Computed values

CuMn₂Rh₅Sb₂ (space group R3m) | r2SCAN meta-GGA | bulk modulus 185 GPa
ScMoOs2B2 (space group P-62m) | r2SCAN meta-GGA | bulk modulus 291 GPa
AgCu₂NaO₄ (space group C2/m) | r²SCAN+rVV10 | bulk modulus 75 GPa
Eu₂NaO₃ (space group Immm) | r2SCAN meta-GGA | bulk modulus 95 GPa
AgAuK₂O₄ (space group Amm2) | r2SCAN meta-GGA | bulk modulus 36 GPa
Gd₄N₂S₃ (space group C2/m) | r2SCAN meta-GGA | bulk modulus 79 GPa
PbZnF6 (space group R-3) | r²SCAN+rVV10 | bulk modulus 37 GPa
CTa₂ (space group Pnnm), nonmagnetic calculation | DFT (PBE) | bulk modulus 262 GPa
AlB₂Ti₂ (space group Cmmm) | r2SCAN meta-GGA | bulk modulus 178 GPa
KNbO₈V₂ (space group C2/m) | r²SCAN+rVV10 | bulk modulus 33 GPa
Tl2CdGeTe4 (space group I-42m) | r²SCAN+rVV10 | bulk modulus 27 GPa
Be₃Cr₂Si (space group P6₃/mmc) | r2SCAN meta-GGA | bulk modulus 112 GPa
half-Heusler GeIrTa | r2SCAN meta-GGA | bulk modulus 216 GPa
InLuPt₄Sc₂ (space group R3̄m) | r2SCAN meta-GGA | bulk modulus 145 GPa
Co₂CsNbO₆ (space group C2/m) | r²SCAN+rVV10 | bulk modulus 67 GPa
Al₄GdNi (space group Cmcm) | r2SCAN meta-GGA | bulk modulus 98 GPa
AlMgTh (space group I4/mmm), nonmagnetic calculation | r2SCAN meta-GGA | bulk modulus 63 GPa
CaO₄Tm₂ (space group Fd3̄m) | r²SCAN+rVV10 | bulk modulus 134 GPa
Cu2CdHfSe4 (space group I-42m) | r2SCAN meta-GGA | bulk modulus 63 GPa
CrReO3F3 (space group P1) | r²SCAN+U | bulk modulus 34 GPa
LaPbRh (space group P6̄2m) | r2SCAN meta-GGA | bulk modulus 93 GPa
Al₂C₃Cr₂V₃ (space group R3̄m) | r2SCAN meta-GGA | bulk modulus 164 GPa
S-phase Al₂CuMg | DFT (PBE) | bulk modulus 79 GPa
B2 CoGa, nonmagnetic calculation | r2SCAN meta-GGA | bulk modulus 204 GPa